Simulation summary

cobalt monosilicide (CoSi) (space group P2_13, cubic), P on Si's site near Si on Co's site | r2SCAN (remark: another form has nearly the same energy) | distance of the P defect from the nearest ideal Si lattice position 0.12 Å